With r2SCAN+rVV10//rev-vdW-DF2, we obtain for CHOH adsorbed on the Rh(211) surface precovered with 2.8 × 10^14 CH2CHCH2/cm² (surface cell area 1.07 nm²) (remark: the same calculation in rev-vdW-DF2 missed its lab check on clean surfaces; an adsorbed state may be short-lived; the slab's lower magnetic state isn't used) a weakening of adsorption relative to the clean surface (positive if weaker) of 0.42 eV.
With optB88-vdW//rev-vdW-DF2, we obtain for NH3 adsorbed on Mo(110) precovered with 1.1 PhMe per nm² (surface cell area 1.75 nm²) (remark: the same calculation in rev-vdW-DF2 missed its lab check on clean surfaces; the clean surface's cell may differ in width) a weakening of adsorption relative to the clean surface (positive if weaker) of 0.17 eV.
Calculations on adsorbed HCOOH on Ru(10-15) bearing 1.2 preadsorbed 2,3-dimethylbutadiene (dmbd) molecules per nm² (1.69 nm² cell, dmbd: 2,3-dimethylbutadiene) with optB88-vdW//rev-vdW-DF2 (remark: the same calculation in rev-vdW-DF2 missed its lab check on clean surfaces; an adsorbed state may be short-lived; the clean surface's cell may differ in width) yield a weakening of adsorption relative to the clean surface (positive if weaker) of -0.04 eV.